Simulation summary

[r2SCAN+rVV10] Zn3HgMg2Te6 (space group P3m1), neutral tellurium vacancy (VTe) (site 3 of 6), 36-atom supercell, elemental reference states: ΔE_f = 1.32 eV
[MACE-MPA-0 (machine-learned potential)] Pb4S3Se (space group P2/m), neutral Se vacancy, 32-atom cell, from the pure elements (remark: doubtful: it includes the strain energy of another functional's geometry): ΔE_f = 1.93 eV
[DFT-LDA] SnZrS3Se (space group C2/m), indium substitutional on tin (InSn) (next to 4 S and 2 Se), 1 out of 4 (remark: doubtful: it includes the strain energy of another functional's geometry): substitutional energy = 0.23 eV
[r2SCAN+rVV10] MgLa2Ni4Sb3 (space group P-4m2): D(E) averaged from about 0.4 eV below to about 0.4 eV above E_F = 0.555 states/eV per atom
[vdW-DF3-opt2] CaRbSb, (100) thin film, ~11 Å thick, outermost Ca replaced by Sr: ionization energy = 3.16 eV
[HSE06 hybrid DFT] RhNi3Ta2 (space group Amm2): volume = 13.5 Å³/atom
[r2SCAN+SOC] L12 PdCu3 (space group Pm-3m), (311) surface, 6.6 Å film (remark: doubtful: it includes the strain energy of another functional's geometry): specific surface energy = 1.83 J/m2
[r2SCAN+rVV10] ZrGe2O6 (space group P-31m): volume = 10.4 Å³/atom